Calculated properties

Task: estimate the MACE-MPA-0 (machine-learned potential) result for Ca3Zr2HfO9 (P-3m1).
Answer: average volume per atom 14.4 Å3/atom

Task: estimate the PET-MAD-S 1.6 (machine-learned potential) result for Sc3InGa2N6 (C2, #5).
Answer: average volume per atom 10.9 Å3/atom

Q: What does r2SCAN+D3(BJ)-ATM give for NbCl5 (P21/c)?
A: The ΔE (vs. I4/m phase) is -52.35 meV per atom.

Q: What does PBEsol give for cubic lanthanum titanium trioxide (Pm-3m, #221) (+2.4% (001) biaxial strain, out-of-plane dimension fixed)?
A: The DOS within ~0.2 eV of E_F is 0.414 states/eV per atom, the E(ε) − E(0) is 18.23 meV per atom and the mean biaxial stress (tension positive) is 9.742 GPa.

Task: estimate the rVV10 result for ordered ReS0.75Te1.25 (P3m1, #156).
Answer: average volume per atom 22.6 Å3/atom

Task: estimate the PBE result for a two-dimensional crystal of phosphorus (P).
Answer: electron affinity 4.12 eV

Q: What does PBEsol give for TaNbC2 (P-6) (-3% biaxial strain in the (10-10) plane)?
A: The calculated bandgap energy is 0.00 eV.

Q: What does LDA give for Y4AsO4Cl (P2/m) (-0.5% uniaxial strain along [010])?
A: The average volume per atom is 16.2 Å3/atom.

Task: estimate the PBE result for W2CoNi (Pmmm, #47) (+1.5% biaxial strain parallel to (001)).
Answer: a-axis length 2.710 Å, lattice constant b 3.789 Å, lattice constant c 5.284 Å, ρ_calc 14.86 g/cm3, average nearest-neighbor distance 2.630 Å and min. Co–1NN distance 2.642 Å

Q: What does PBEsol give for BeZnTe2 (P3m1)?
A: The average volume per atom is 25.0 Å3/atom.

Q: What does PET-OMat-S (machine-learned potential) give for FeCoB2 (P2_1/m, #11) (remark: without LO-TO splitting)?
A: The highest phonon wavenumber at q = 0 (without LO–TO splitting) is 693 cm⁻¹.

Q: What does r²SCAN give for NiAl5 (C2/m, #12)?
A: The average volume per atom is 14.5 Å3/atom.

Q: What does r²SCAN give for ordered HgS0.75Se0.25 (P3m1, #156)?
A: The isotropic shear modulus μ (Hill approximation) is 14.06 GPa, the polycrystalline Young's modulus (Hill) is 38.89 GPa, the second-order elastic constant C11 is 75.40 GPa, the second-order elastic constant C12 is 49.23 GPa, the second-order elastic constant C13 is 40.96 GPa and the second-order elastic constant C33 is 87.82 GPa.

Q: What does r²SCAN give for TiReSi (P-62m, #189) (uniaxially strained by +3% along [0001])?
A: The DOS within ~0.2 eV of E_F is 0.242 states/eV per atom, the E(ε) − E(0) is 10.81 meV per atom and the axial stress under uniaxial loading (tensile positive) is 7.839 GPa.

Q: What does PBE give for ordered Si0.5Ge0.25Sn0.25 (P-4m2, #115) (+1.5% biaxial strain parallel to (001))?
A: The a-axis length is 4.187 Å, the lattice constant c is 5.784 Å, the ρ_calc is 4.053 g/cm3, the average nearest-neighbor distance is 2.517 Å, the min. Si–1NN distance is 2.488 Å and the largest Si–ligand distance in the first coordination shell is 2.603 Å.

Task: estimate the revPBE result for Mg2LaTaO6 (R-3, #148) (+2% biaxial strain parallel to (0001)).
Answer: effective mass of electrons 1.00 m_0